PET-OMAD-S (machine-learned potential) gives Sc4AlGaN6 in Cm a ΔEf of -1.60 eV/atom.